DFT results

With MS2, we obtain for Ba2Ag2Bi2Se5S [Pm] (remark: doubtful: it includes the strain energy of another functional's geometry) a mixing energy relative to BaAgBiSe$_3$ and BaAgBiS$_3$ in the P21/m structure of 2.050 meV atom⁻¹.